DFT results

crystal  symmetry  functional  remark  result
Lu₃AgO₆  P2/m  HSE06  doubtful: it includes the strain energy of another functional's geometry  formation energy per atom -2.66 eV atom⁻¹
Ti₄Ru  R3̄m  PET-OMat-S (machine-learned potential)  -  stiffness matrix element C44 49.89 GPa; Poisson's ratio from the Hill-averaged bulk and shear moduli 0.316; polycrystalline P-wave velocity 5.832 km s⁻¹; polycrystalline shear wave velocity 3.027 km s⁻¹; ΘD (elastic) 399.4 K
WRu₂Ir  Ama2  PBEsol  -  frequency of the lowest Γ-point optical mode (negative values denote imaginary frequencies) 106.8 cm⁻¹; EPC constant λ 0.388; electronic mean free path ℓ at 300 K 7.748 nm
Mg₃Si₂  P4/mbm  PET-OMat-S (machine-learned potential)  -  frequency of the lowest Γ-point optical mode (negative values denote imaginary frequencies) 136.1 cm⁻¹